compound & space group & case & method & result \\
\hline
AgTlS2 & Amm2 & - & TASK & near-Fermi-level density of states (DOS, window half-width ≈ 0.4 eV) 0.259 states/eV per atom \\
Ba5 In8 La2 Sr1 & I4/mmm, #139 & (100) in-plane biaxial strain of +2% & r2SCAN & near-Fermi-level density of states (DOS, window half-width ≈ 0.4 eV) 0.646 states/eV per atom; elastic strain energy 6.211 meV/atom; avg. in-plane stress (+ = tension) 1.331 GPa \\